Compound	System	Method	Remark	⁷¹Ga quadrupolar coupling constant C_Q [MHz]
a-GaZnO (Ga:Zn = 5:1)	Ga atom (bonded to 4 O; 2.64 Å from the defect) at an O vacancy (charge +2; the missing O was bonded to 3 Ga and 1 Zn; nearest metals Zn at 2.3 Å, Ga at 2.4 Å, Ga at 2.5 Å, Ga at 2.6 Å and Ga at 3.2 Å)	HSE06 on r2SCAN geometries	such values missed their lab check; a learned potential made the glass; includes a lasting rearrangement of the glass	27.1